Calculations on Nb6WMn (space group I4/mmm) with r²SCAN yield a shear modulus G of 52.8 GPa, a Young's modulus (Y) of 143 GPa, a Poisson ratio of 0.36, a density ρ of 9.67 g cm⁻³, a B of 168 GPa and a universal anisotropy index A^U of 0.24.
Calculations on BaSrZnGa (space group R3m) with r²SCAN+rVV10 yield a shear modulus G of 10.3 GPa, a Young's modulus (Y) of 26.0 GPa, a Poisson ratio of 0.26, a density ρ of 4.14 g cm⁻³, a B of 17.7 GPa and a universal anisotropy index A^U of 2.2.
Calculations on La4O4SeS2 (space group Amm2) with r²SCAN yield a shear modulus G of 35.2 GPa, a Young's modulus (Y) of 92.6 GPa, a Poisson ratio of 0.32, a density ρ of 5.60 g cm⁻³, a B of 82.9 GPa and a universal anisotropy index A^U of 1.8.
With r²SCAN, we obtain for Sr2CuAg (space group P21/m) a shear modulus G of 15.3 GPa, a Young's modulus (Y) of 39.3 GPa, a Poisson ratio of 0.28, a density ρ of 4.81 g cm⁻³, a B of 29.6 GPa and a universal anisotropy index A^U of 0.37.